Calculated properties

Si3GeSn2 (P3m1), Al substituting for Si (site 5 of 6), 1 in 18
functional: r2SCAN+rVV10
substitution energy E_sub: 0.25 eV

calcium yttrium sulfide (CaYS₂) (No. 166), Mg-on-Ca substitution (Mg_Ca), site fraction 1/7
functional: PET-OMat-S (machine-learned potential)
substitution energy E_sub: 1.90 eV

InAlAsSb (No. 6), P-on-Sb substitution (P_Sb) (next to 1 Al and 3 In), site fraction 1/6
functional: GGA-PBEsol
substitution energy E_sub: -0.57 eV

Sn₂S₃Se (No. 156), Te-on-S substitution (Te_S) (site 4 of 6), site fraction 1/18
functional: r2SCAN+D3(BJ)
substitution energy E_sub: 0.86 eV

Cu-Zn compound Cu₃Zn (No. 139), Ni-on-Cu substitution (Ni_Cu) (site 2 of 2), site fraction 1/24
functional: r2SCAN+rVV10
substitution energy E_sub: -0.08 eV

Cu₂AlBSe₄ (No. 82), Ge-on-B substitution (Ge_B), site fraction 1/4
functional: HSE
remark: doubtful: it includes the strain energy of another functional's geometry
substitution energy E_sub: 0.90 eV

CdHgSe2 (I-42d), Br substituting for Se, 1 in 16
functional: HSE
substitution energy E_sub: 0.31 eV

AgGa₃As₂Se₂ (No. 115), Hg-on-Ag substitution (Hg_Ag), site fraction 1/4
functional: BEEF-vdW
substitution energy E_sub: 0.78 eV

CsCl-type VRu, Sr-on-vanadium substitution (Sr_V), site fraction 1/16
functional: MACE-MPA-0 (machine-learned potential)
substitution energy E_sub: 2.85 eV

Co2FeSi (Fm-3m), Ru substituting for Co, 1 in 16
functional: LDA
remark: doubtful: it includes the strain energy of another functional's geometry
substitution energy E_sub: 0.33 eV

ruthenium dioxide (No. 205), P-on-O substitution (P_O), site fraction 1/32
functional: r²SCAN
substitution energy E_sub: 2.73 eV

Sc₄Sb₂AsTe (No. 10), W-on-Sc substitution (W_Sc) (next to 2 As, 3 Sb and 1 Te), site fraction 1/16
functional: SOGGA
remark: doubtful: it includes the strain energy of another functional's geometry
substitution energy E_sub: 4.27 eV